OsSbS (space group P2_1/c) by PBE → mean atomic volume 19.0 Å3/atom
Mn2RuPd7Pt2 (space group Cmmm) by r2SCAN → density 12.49 g/cm^3, energy above the convex hull of competing phases 54 meV/atom, crystal binding energy relative to isolated atoms 4.64 eV/atom, electronic DOS g(EF) 0.62 per eV per atom
CoFe5O8 (space group C2/m) by HSE06 → calculated smallest direct gap 0.92 eV, density 5.24 g/cm^3
Cs2LiCrI6 (space group P-3m1) by r2SCAN+rVV10 → mean atomic volume 38.2 Å3/atom
Mo4CrB14 (space group R-3m) by PBE → maximum local magnetic moment 1.65 μ_B, magnetization 0.00 T, unsigned degree of spin polarisation at EF 0.0 %, magnetic energy difference ΔE = E_other − EFM (lowest-energy other order) -2 meV per magnetic atom
K2TiSiO5 (space group P1) by r2SCAN → density 2.50 g/cm^3, energy above the convex hull of competing phases 36 meV/atom, crystal binding energy relative to isolated atoms 5.60 eV/atom
D023-ZrGa3 by PBE → density 7.13 g/cm^3, energy above the convex hull of competing phases -64 meV/atom, crystal binding energy relative to isolated atoms 4.01 eV/atom, electronic DOS g(EF) 0.25 per eV per atom
Ca2TiF6 (space group P-3m1) by HSE06 → calculated band gap Eg 3.25 eV